DFT results

DD-r²SCANH gives Na2Ti3O7 (space group P21/m) a calculated E_gap of 5.78 eV. In the lab, it shows an optical gap of 3.7 eV (pristine, undoped, UV-vis diffuse reflectance).
r2SCAN gives Hf2N (dihafnium nitride) (space group P42/mnm, no. 136) an E_f of -1.37 eV per atom.
r2SCAN gives PbSb2O6-type calcium metaantimonate(0001) surface (remark: may be polar) an E_surf of 2.23 J/m^2.
r²SCAN0 gives Sc8SbSi7O28 (space group Cm) an E_f of -3.36 eV per atom.
r2SCAN gives Cu4SnP10 (space group R3m) a density ρ of 4.18 g/cm3, a ΔE vs. competing phases of -25 meV atom⁻¹ and an E_coh per atom of 3.70 eV per atom.
r2SCAN predicts that GeSiS3 (space group P21/c, no. 14) has a shear modulus μ of 10 GPa and a Young's modulus of 24 GPa.
r²SCAN+rVV10 gives Zn3N2 (space group Ia-3) (no spin) a volume per atom of 11.4 Å³/atom.
the study of a defect (r²SCAN, against HSE06's band edges) gives the point defect Cl_i in Sn3GeO5 (space group P21, no. 4) a defect formation enthalpy at mid-gap EF under the growth conditions most favourable to the defect of 1.91 eV and an interstitial incorporation energy of chlorine from its elemental phase, with the Fermi level at the centre of the band gap of 0.19 eV.